Computed values

## Pt at the Σ5 (310)[001] symmetric tilt grain boundary in fcc Cu, substituting for Cu 2.1 Å from the boundary plane, one solute atom per 0.81 nm²
DFT-r2SCAN results
remark: this method missed its lab check
segregation energy ΔE_seg from a bulk Cu substitutional site (negative if bound): -0.08 eV